compound  space group  case  functional  remark  result
half-Heusler TiPtGe  -  -  RS-DDH  -  theoretical largest eigenvalue gap in the neighborhood of the Fermi level 1.290 eV; theoretical HOMO-LUMO energy gap ΔE<sub>HL</sub> 1.290 eV
Nb<sub>6</sub>FeSn<sub>2</sub>  P31m, no. 157  neutral Sn-on-Nb antisite (14-fold site), 27-atom cell, from the pure elements  PBEsol  -  E<sub>form</sub> 0.32 eV
WAu  Pm-3m, no. 221  (110) slab, 9.0 Å film  PBEsol  -  D(E) averaged from about 0.2 eV below to about 0.2 eV above E<sub>F</sub> 1.227 states/eV per atom
NbV<sub>6</sub>Mo<sub>2</sub>  C2/m, no. 12  -  HSE06  -  theoretical E<sub>gap</sub> 0.00 eV
UBiTe  P4/nmm  (001) surface, 8.9 Å film  LDA  -  WF 4.30 eV
Ag<sub>3</sub>BrI<sub>2</sub>  Imm2, no. 44  (010) slab, 13.5 Å film  LDA  -  EA 4.52 eV
AuAg<sub>15</sub>In<sub>4</sub>  P4/mmm, no. 123  -  v2-sregTM  -  D(E) averaged from about 0.4 eV below to about 0.4 eV above E<sub>F</sub> 0.304 states/eV per atom
ZrCu2Zn  Fm-3m  (110) surface, 4.3 Å film  HSE12s  doubtful: it includes the strain energy of another functional's geometry  specific surface energy 1.50 J/m^2
W<sub>6</sub>Mo  I4/mmm, no. 139  (100) slab, 7.9 Å film  PBEsol  doubtful: this method may have relaxed the cell to another structure than the given one  specific surface energy 4.30 J/m^2
V<sub>4</sub>ZnC<sub>2</sub>S  P-6m2, no. 187  (11-20) slab, 7.5 Å film  LDA  -  theoretical E<sub>gap</sub> 0.00 eV
Ba3RuFe2O9  P-3m1  -  HSEsol  -  D(E) averaged from about 0.4 eV below to about 0.4 eV above E<sub>F</sub> 0.085 states/eV per atom; spin polarisation in the vicinity of the Fermi level 98.88 %; largest local spin magnetic moment μ<sub>spin</sub> 3.927 Bohr magnetons
BaTi4S8  R-3m  -  HSE03  -  D(E) averaged from about 0.4 eV below to about 0.4 eV above E<sub>F</sub> 0.435 states/eV per atom
K<sub>2</sub>MgGeSe<sub>4</sub>  I-42m, no. 121  (001) slab, 10.0 Å film  r2SCAN  -  specific surface energy 0.82 J/m^2
Mn2FePdNi2  P4mm  (110) surface, 5.8 Å film  HSE06  -  largest local spin magnetic moment μ<sub>spin</sub> 4.399 Bohr magnetons
Sc<sub>2</sub>IrO<sub>6</sub>  P4<sub>2</sub>/mnm, no. 136  neutral F interstitial defect, 36-atom cell, from the pure elements  PBEsol  -  E<sub>form</sub> -0.79 eV
CoPd2  Immm  -  BEEF-vdW  -  mean atomic volume 14.4 A^3/atom
Cu3Nb2O8  P-1  (001) surface, 17.3 Å film  r2SCAN  not the ground state  average nearest-neighbor distance 1.889 Å; film thickness t from the outermost nuclear positions 17.40 Å; minimum interatomic distance 1.814 Å
FrSnAs  P6<sub>3</sub>mc, no. 186  (10-10) slab, 7.3 Å film  HISS+SOC  -  valence band maximum below the vacuum level 3.06 eV
AlAsO<sub>4</sub>  Cmmm, no. 65  (100) slab, 6.0 Å film  HSE06  -  theoretical E<sub>gap</sub> 0.89 eV
CaNi<sub>4</sub>Sn<sub>2</sub>  I4/mcm, no. 140  (101) slab, 5.4 Å film  HSEsol  -  theoretical E<sub>gap</sub> 0.00 eV
NaLiSn<sub>2</sub>Br<sub>6</sub>  R3, no. 146  -  RS-DDH  -  theoretical largest eigenvalue gap in the neighborhood of the Fermi level 4.354 eV; theoretical HOMO-LUMO energy gap ΔE<sub>HL</sub> 4.354 eV
Ru<sub>7</sub>Rh<sub>2</sub>Pt<sub>5</sub>  P3m1, no. 156  -  PBEsol  -  E<sub>f</sub> 0.02 eV per atom
VPd<sub>3</sub>  Pm-3m, no. 221  -  r2SCAN  -  a-axis lattice constant 3.880 Å
K<sub>2</sub>TiRuO<sub>6</sub>  Fm-3m, no. 225  -  PBEsol+DMFT  -  max. long-lived d moment (PM state) 0.765 Bohr magnetons; max. instantaneous d moment 1.842 Bohr magnetons